According to transition-state theory on optB88-vdW//r2SCAN+rVV10 (no better than guessing on published processes), the initial uptake of MoO2Cl2 after the inhibitor benzenethiol (100 Pa; a full layer wherever it stays) on clean Mo(110) vs. a-Si₃N₄ bearing 4.3 NH₂/nm² and 4.3 NH/nm² (gas-phase precursor at a pressure of 10 Pa) (remark: r2SCAN+rVV10 missed its lab check on sticking probabilities; first steps on ideal surfaces, not a film's selectivity; one patch of a glass that a learned potential made; the slab has a lower form; this approach missed its lab check on selectivity; uptake on Mo(110) may be too high) has a log10 of the uptake rate on Mo(110) over that on Si3N4 (400 °C) of 10.1 and a log10 of the uptake rate on Mo(110) over that on Si3N4 (550 °C) of 9.0.